{"compound": "4H-carborundum", "system": "nitrogen atom occupying a carbon lattice site neighboring a chlorine atom occupying a carbon lattice site, 4H polytype, charge +1, spin 1/2, on the hexagonal site of C and the hexagonal site of C, about C1 symmetry, nucleus: C with 4 Si at 1.83 to 1.91 Å, 1.83 Å from the atom with the most spin", "method": "PBEsol on HSE06 geometries", "isotropic ¹³C hyperfine coupling constant [MHz]": 29.5, "dipolar ¹³C hyperfine coupling constant T (A∥ = a_iso + 2T) [MHz]": 1.40, "spin density integrated over the atom's Voronoi cell [electrons]": 0.028}
{"compound": "C", "space_group": "Fd-3m", "system": "Li on C's site, charge 0, spin 3/2, about C3v symmetry, nucleus: C with 3 C at 1.49 Å and 1 Li at 1.78 Å, 2.93 Å from the atom with the most spin, mean of 3 alike", "method": "r2SCAN on HSE06 geometries", "remark": "in a test radical the isotropic part was over 25% off the all-electron value", "isotropic ¹³C hyperfine coupling constant [MHz]": 40.2, "dipolar ¹³C hyperfine coupling constant T (A∥ = a_iso + 2T) [MHz]": 18.1}